Calculated properties

orthorhombic ordered Zn0.5Cd0.5InAlO4 (Imm2, #44) by r²SCAN => CdInAlO4–ZnInAlO4 mixing energy (Imma endmembers as reference) 11.56 meV/atom